Calculated properties

| Formula | Symmetry | Case | Functional | Hole mass m_h at the G_0W_0 level (min. over directions) [m₀] | Hole mass m_h at the G_0W_0 level (max. over directions) [m₀] | Assured m*_DOS,h (G₀W₀) [m₀] | G₀W₀ valence-band complexity factor | Assured G₀W₀ valence-band complexity factor |
|---|---|---|---|---|---|---|---|---|
| ZnSiAs2 | I212121 | start: r²SCAN, carriers: holes | G0W0 from r2SCAN | 0.36 | 0.48 | 0.38 | 0.9 | 0.9 |
| HfGe3O8 | C2/m | start: r²SCAN, carriers: holes | G0W0 from r2SCAN | 1.48 | 2.19 | 1.77 | 1.0 | 1.0 |
| trigonal MgAl2BiSbTe | P3m1 | start: r²SCAN, carriers: holes | G0W0 from r2SCAN | 0.10 | 19.85 | 0.37 | 3.7 | 3.7 |